Simulation summary

75% Zr-substituted monoclinic HfO$_2$, P21/c, with dopant layers occupying successive neighbouring cation planes perpendicular to c of the polar phase (Zr$_{24}$Hf$_8$O$_{64}$ supercell, cell shape and volume relaxed to zero stress) was studied in HSE, where its average low-frequency dielectric constant at constant strain equals 18.6, its smallest principal static relative permittivity, strain-clamped equals 15.7, its intermediate principal value of the clamped static dielectric tensor equals 19.2 and its largest principal static dielectric constant at fixed strain equals 21.0.
t-ZrO$_2$:Ca (P42/nmc) with 3.12% Ca on the cation sublattice and 1.56% charge-compensating V_O on the O sublattice (coherent with the (001) plane of the polar phase at -2% biaxial strain, in its own most stable orientation, one SQS supercell (Zr$_{31}$CaO$_{63}$)) was studied in r²SCAN (remark: the same calculation in r2SCAN+rVV10 missed its lab check), where its average low-frequency dielectric constant at constant strain equals 40.9, its strain-clamped static relative permittivity normal to the film, fourfold axis perpendicular to the film normal equals 56.1, its smallest principal static relative permittivity, strain-clamped equals 19.5, its intermediate principal value of the clamped static dielectric tensor equals 46.3 and its largest principal static dielectric constant at fixed strain equals 56.9.
rutile TiO2 with 2 Al for Ti and 1 O vacancy in 16 formula units (lowest arrangement found, (101) film strained 50% of the way to the lattice of MoO2, space group P1, the ideal rutile cell's axes, single domain at 0 K and fixed strain) was studied in GGA-PBEsol (remark: the same calculation in r2SCAN+rVV10 missed its lab check; the rutile cell can't hold a distortion that may lower it; for one orientation of the dopants; the cell is polar, so this may be a frozen ferroelectric's response; undoped rutile TiO2 comes out much too soft), where its average static dielectric constant equals 117, its static k value in the film thickness direction equals 157, its zero-frequency relative permittivity along a equals 92.4, its static relative permittivity along the b axis equals 111 and its total (ionic + electronic) dielectric constant in the c direction equals 147.
perovskite-phase SrTiO$_3$ with 2 lanthanum substituted for strontium and 1 strontium vacancy for every 8 formula units (lowest arrangement found, stress-free, space group P-4m2, pseudocubic axes a ≤ b ≤ c, single domain at 0 K and fixed strain) was studied in LDA (remark: the same calculation in r2SCAN+rVV10 missed its lab check; functionals disagree over twofold along one direction; omits the quantum motion that keeps real SrTiO3 non-polar), where its average static dielectric constant equals 218, its zero-frequency relative permittivity along a equals 204, its static relative permittivity along the b axis equals 204 and its total (ionic + electronic) dielectric constant in the c direction equals 246.
Pca2₁ HfO$_2$ with 12.5% Al on cation sites, compensated by vacancies on 3.12% of O sites ((111) film, in-plane biaxial strain -2%, a single quasi-random Hf$_{28}$Al$_4$O$_{62}$ configuration) was studied in GGA-PBEsol (remark: not checked against measurements; a more distorted form of the stress-free polar phase is lower), where its average low-frequency dielectric constant at constant strain equals 24.0, its ε$_{zz}$^S (static, z along the film normal) equals 26.8, its ⟨ε$_∞$⟩ equals 4.92, its static relative permittivity ε$_r$ along the long axis a at constant strain equals 18.7, its ε$_b$ at fixed strain (static) equals 24.6 and its static relative permittivity ε$_r$ along the polar c-axis at constant strain equals 28.7.
monoclinic P21/c Hf$_{0.5}$Zr$_{0.5}$O$_2$ co-doped with Ge (6.25%) and Ti (6.25%) on the cation sublattice (stress-free, Hf$_{14}$Zr$_{14}$Ge$_2$Ti$_2$O$_{64}$ SQS supercell, one configuration) was studied in r2SCAN+rVV10, where its average low-frequency dielectric constant at constant strain equals 21.1, its smallest principal static relative permittivity, strain-clamped equals 16.7, its intermediate principal value of the clamped static dielectric tensor equals 21.4 and its largest principal static dielectric constant at fixed strain equals 25.2.
Ba-substituted Ruddlesden-Popper Sr$_2$TiO$_4$ (1 Ba on Sr sites per 4 f.u.) (stress-free, space group P4mm, the ideal Ruddlesden-Popper cell's axes a ≤ b, single domain at 0 K and fixed strain) was studied in LDA (remark: the same calculation in r2SCAN+rVV10 missed its lab check), where its average static dielectric constant equals 60.6, its zero-frequency relative permittivity along a equals 81.3, its static relative permittivity along the b axis equals 81.3 and its total (ionic + electronic) dielectric constant in the c direction equals 19.3.
monoclinic (P21/c) Hf0.5Zr0.5O2 with Yb on 18.8% of the cation sites and compensating vacancies on 4.69% of the O sites (stress-free, one quasi-random Hf13Zr13Yb6O61 cell) was studied in LDA, where its average low-frequency dielectric constant at constant strain equals 17.8, its smallest principal static relative permittivity, strain-clamped equals 15.8, its intermediate principal value of the clamped static dielectric tensor equals 17.9 and its largest principal static dielectric constant at fixed strain equals 19.7.
rutile-structured TiO$_2$ with Ti-site co-substitution of 2 La and 1 W per 8-f.u. supercell (configuration: lowest energy found, geometry: stress-free, space group: P1, axes: ideal rutile with a ≤ b, single domain, 0 K, fixed strain) was studied in r2SCAN+rVV10 with PBEsol's Born charges and ε∞ (remark: this method missed its lab check; the rutile cell is partly reconstructed; undoped rutile TiO2 comes out much too soft), where its average static dielectric constant equals 27.0, its zero-frequency relative permittivity along a equals 29.1, its static relative permittivity along the b axis equals 30.4 and its total (ionic + electronic) dielectric constant in the c direction equals 21.4.
monoclinic (P21/c) ZrO2 with Sr on 3.12% of the cation sites and compensating vacancies on 1.56% of the O sites (clamped to the polar phase's (001) plane at +1% biaxial strain, in its own lowest orientation, one quasi-random Zr31SrO63 cell) was studied in GGA-PBEsol (remark: not checked against measurements), where its average low-frequency dielectric constant at constant strain equals 21.5, its static ε^S$_{33}$ in the film frame, long axis along the normal and twofold axis in the plane equals 17.8, its ⟨ε$_∞$⟩ equals 5.26, its smallest principal static relative permittivity, strain-clamped equals 17.6, its intermediate principal value of the clamped static dielectric tensor equals 23.4 and its largest principal static dielectric constant at fixed strain equals 23.7.
t-HfO$_2$:Ba (P42/nmc) with 3.12% Ba on the cation sublattice and 1.56% charge-compensating V_O on the O sublattice (coherent with the (111) plane of the polar phase at 0% biaxial strain, in its own most stable orientation, one SQS supercell (Hf$_{31}$BaO$_{63}$)) was studied in LDA (remark: the same calculation in r2SCAN+rVV10 missed its lab check; the tetragonal cell is distorted, and is tetragonal only on average), where its average low-frequency dielectric constant at constant strain equals 29.0, its static permittivity normal to the film at fixed strain, with its fourfold axis at about 55° to the film's normal equals 28.2, its smallest principal static relative permittivity, strain-clamped equals 25.6, its intermediate principal value of the clamped static dielectric tensor equals 27.6 and its largest principal static dielectric constant at fixed strain equals 33.9.
vacancy-compensated Sc-doped ZrO$_2$ (monoclinic, P21/c) with 6.25% Sc on cation sites and 1.56% vacancies on O sites (coherent with the (001) plane of the polar phase at +2% biaxial strain, in its own most stable orientation, one SQS supercell (Zr$_{30}$Sc$_2$O$_{63}$)) was studied in r2SCAN+rVV10 (remark: not checked against measurements), where its average low-frequency dielectric constant at constant strain equals 19.2, its static permittivity normal to the film at fixed strain, with its long axis in the film's plane and its twofold axis in the film's plane equals 21.4, its ⟨ε$_∞$⟩ equals 4.81, its smallest principal static relative permittivity, strain-clamped equals 16.5, its intermediate principal value of the clamped static dielectric tensor equals 19.7 and its largest principal static dielectric constant at fixed strain equals 21.4.